Compound	Theory	Remark	Thermochemical threshold energy at 0 K [eV]
gas-phase dissociative ionization e⁻ + LiCp → Li⁺ + Cp + 2 e⁻	CCSD(T)//ωB97X-D3(BJ)	not checked against measurements	9.07